Simulation summary

a-In-Ga-O (cation ratio In:Ga = 1:1), In atom (bonded to 5 O at 2.04 to 2.24 Å), pristine, quenched model 2 by r2SCAN with semicore states (remark: such values missed their lab check, which had only other elements; a learned potential made the glass) → C_Q(¹¹⁵In) -249 MHz
amorphous InGaZnO4 of low density (5.53 g/cm³), O atom (bonded to 2 In and 2 Ga; 2.74 Å from the defect) at an O vacancy holding one H (charge -1; as H on metal; the missing O was bonded to 3 In and 1 Ga; nearest metals Zn at 1.4 Å, In at 1.8 Å, In at 2.3 Å, Ga at 3.0 Å and Ga at 3.5 Å) by r2SCAN (remark: not checked against measurements; a learned potential made the glass; metals trap two of the electrons, and in HSE06 such forms are almost never as stable as charge +1; includes a lasting rearrangement of the glass; without the cell's charged background, about 0.2 eV higher per unit of positive charge; with the core hole its sign may differ) → initial-state O 1s core-level shift (CLS) from the mean O binding energy in the defect-free film 0.57 eV, O 1s BE shift (initial state only, same atom, defective minus pristine) 0.21 eV
the second intermediate in the aqueous oxidation of the Si-As bond of Si(OH)3-AsH2 (a cluster model of arsenic-doped silicon) by peracetic acid, 3 further explicit waters, etchant at 1 mol/L, multistep oxidation; at this point: adduct after the oxidant has split by B3LYP-D4/C-PCM → Si–As distance to the leaving group 2.538 Å
AlCl2F/IrAl(110) with mixed Al/Ir termination by optB88-vdW//rev-vdW-DF2 (remark: the same calculation in rev-vdW-DF2 missed its lab check on binding energies) → adsorption free energy in the harmonic approximation at 200 °C and 10 Pa -0.90 eV, adsorption free energy in the harmonic approximation at 300 °C and 10 Pa -0.63 eV, adsorption free energy in the harmonic approximation at 400 °C and 10 Pa -0.37 eV
regular Ga-O bond near the a-HfO2/a-InGaZnO4 interface, 1.4 Å into the amorphous InGaZnO4 from interface 2, total charge 0, reaction: among the atoms of Ga-O + H2, a step that breaks Ga-O and H-H and forms Ga-O, In-H, Zn-O and O-H by RPBE + transition-state theory with a kT/h prefactor (remark: one path at one site in one model; a more direct path may be much lower; not checked against measurements) → log10 of the ZPE-corrected forward rate constant in s⁻¹ at 125 °C 3.4, log10 of the ZPE-corrected forward rate constant in s⁻¹ at 400 °C 7.5, zero-point-corrected log10 of the reverse reaction rate in s⁻¹ at 125 °C 2.6, zero-point-corrected log10 of the reverse reaction rate in s⁻¹ at 400 °C 7.0
two-atom system of uncharged V and Sb in free space, Φ = V/VC, with VC the bare-nucleus Coulomb repulsion, lowest electronic state found by scalar-relativistic r2SCAN (remark: not checked against measurements; r2SCAN's free V atom has a configuration that isn't the lowest in CCSD(T)) → screening function of the repulsive pair potential at 1 Å 0.00985, screening function of the repulsive pair potential at 1.1 Å 0.00725, screening function of the repulsive pair potential at 1.2 Å 0.00519, screening function of the repulsive pair potential at 1.3 Å 0.00368, screening function of the repulsive pair potential at 1.4 Å 0.00258, screening function of the repulsive pair potential at 1.5 Å 0.00178
ZrO2 (polar orthorhombic, No. 29) doped with La on 3.12% of cation sites and Cl on 1.56% of anion sites, mechanically free, single Zr31LaO63Cl SQS, monodomain, long axis as 1, polarization as 3, sign of P taken from the fluorite reference by LDA (remark: not checked against measurements) → piezoelectric modulus d33 -3.6 pm/V, piezoelectric modulus d31 -1.2 pm/V, piezoelectric modulus d32 -2.9 pm/V, piezoelectric modulus d15 -2.3 pm/V, piezoelectric modulus d24 8.5 pm/V, d33,f (clamped film, along c) -5.02 pm/V
TaCl5 adsorbed on a free sheet of graphene, coverage 0.77 per nm², intact by r2SCAN+rVV10 → deformation energy of the substrate 0.00 eV, deformation energy of the adsorbate 0.10 eV, adsorbate-surface interaction energy relative to the deformed fragments -0.58 eV, dispersion component of the adsorption energy from the nonlocal correlation functional -0.38 eV, ΔZPVE upon adsorption 0.01 eV, top harmonic vibrational wavenumber of the adsorbate 427 cm⁻¹